Simulation summary

| formula | case | method | remark | result |
|---|---|---|---|---|
| monoclinic Hf0.5Zr0.5O2, space group P21/c, doped with dysprosium (6.25% of cation sites) and containing 1.56% compensating oxygen vacancies | stress-free, one quasi-random Hf15Zr15Dy2O63 cell | r²SCAN+rVV10 | - | εr^S (static, mean) 18.1; smallest principal static relative permittivity, strain-clamped 15.3; intermediate principal value of the clamped static dielectric tensor 18.8; largest principal static relative permittivity ε^S 20.3 |
| tetragonal (P42/nmc) Hf0.5Zr0.5O2 with Sn on 6.25% of the cation sites | clamped to the polar phase's (111) plane at 0% biaxial strain, in its own lowest orientation, one quasi-random Hf15Zr15Sn2O64 cell | LDA | the same calculation in r2SCAN+rVV10 missed its lab check | εr^S (static, mean) 55.6; clamped out-of-plane static dielectric constant, with the fourfold axis tilted about 55° from the normal 60.1; smallest principal static relative permittivity, strain-clamped 29.4; intermediate principal value of the clamped static dielectric tensor 64.5; largest principal static relative permittivity ε^S 72.9 |
| polar orthorhombic (Pca21) HfO2 with La on 6.25% of the cation sites and compensating vacancies on 1.56% of the O sites | stress-free, one quasi-random Hf30La2O63 cell | r²SCAN+rVV10 | - | εr^S (static, mean) 22.0; static k value along the long a-axis at fixed strain 19.7; constant-strain static dielectric constant, b-axis component 23.1; static dielectric tensor component ε33 at fixed strain, with 3 along the polar axis c 23.1 |
| t-Hf0.5Zr0.5O2:Sm (P42/nmc) with 12.5% Sm on the cation sublattice and 3.12% charge-compensating V_O on the O sublattice | stress-free, one quasi-random Hf14Zr14Sm4O62 cell | r²SCAN+rVV10 | this method missed its lab check; the tetragonal cell is distorted, and is tetragonal only on average; nearer to cubic than to tetragonal | εr^S (static, mean) 30.3; smallest principal static relative permittivity, strain-clamped 25.5; intermediate principal value of the clamped static dielectric tensor 30.2; largest principal static relative permittivity ε^S 35.2 |